Calculated properties

compound, system, functional, shortest bond from adsorbate C to surface Co [Å], shortest bond from adsorbate C to surface Al [Å], longest C-C bond length within the adsorbate [Å], C-H bond length within the adsorbate [Å]
"adsorbed CHCC on CoAl(110) (mixed Al/Co termination, O precoverage 6.6 nm⁻²)", cell cross-section 0.91 nm^2, rev-vdW-DF2, 1.86, 2.11, 1.41, 1.10